crystal, space group, system, functional, remark, result
AlGaNAs, P1, -, DFT-r2SCAN, -, electronic DOS in a window of about ±0.4 eV centered on the Fermi energy 0.102 states/eV per atom; total energy with respect to the Cm configuration with 67% unlike-atom pairs -1.106 meV per atom
SnSi₂CGe₂, P3m1, uniaxial strain ∥ [0001]: -2%, DFT-r2SCAN, doubtful, electronic DOS in a window of about ±0.4 eV centered on the Fermi energy 0.083 states/eV per atom
Ta₆NbC₇, R3̄m, -, revTPSS, -, electronic DOS in a window of about ±0.4 eV centered on the Fermi energy 0.315 states/eV per atom
ordered MoSe₀.₅Te₁.₅, P2₁/m, shear strain of +2.25% between the [001] and [010] directions, rev-vdW-DF2, -, electronic DOS in a window of about ±0.4 eV centered on the Fermi energy 0.366 states/eV per atom; elastic strain energy 0.749 meV per atom; shear component of the stress tensor 0.429 GPa
Al₃B₅As₈, Cm, ε_biax = +1% in the (010) plane, DFT-r2SCAN, -, electronic DOS in a window of about ±0.4 eV centered on the Fermi energy 0.079 states/eV per atom; elastic strain energy 2.478 meV per atom; mean in-plane stress σ∥ (positive = tensile) 2.185 GPa
WNb₂ReS₈, Pmm2, ε_biax = -2% in the (001) plane, r2SCAN+rVV10, -, electronic DOS in a window of about ±0.4 eV centered on the Fermi energy 0.250 states/eV per atom
TaNbMo₂Ni₁₂, Pmm2, ε_biax = -1.5% in the (001) plane, DFT (LDA), -, electronic DOS in a window of about ±0.4 eV centered on the Fermi energy 0.657 states/eV per atom; elastic strain energy 7.550 meV per atom; mean in-plane stress σ∥ (positive = tensile) -7.049 GPa
Hf3Nb4C3N4, Cm, -, WC, -, electronic DOS in a window of about ±0.4 eV centered on the Fermi energy 0.332 states/eV per atom
CsBa₂, P6₃/mmc, lattice fixed to that of CsK₂, PW91, -, electronic DOS in a window of about ±0.4 eV centered on the Fermi energy 0.971 states/eV per atom
WMo2HfTe8, Pm, -, rev-vdW-DF2, -, electronic DOS in a window of about ±0.4 eV centered on the Fermi energy 0.481 states/eV per atom
RhCo11, Pmm2, -, DFT-PBEsol, doubtful, electronic DOS in a window of about ±0.4 eV centered on the Fermi energy 1.061 states/eV per atom
Sc₂YN₃, C2/m, lattice fixed to that of Sc₂InN₃, DFT-PBE, -, electronic DOS in a window of about ±0.4 eV centered on the Fermi energy 0.041 states/eV per atom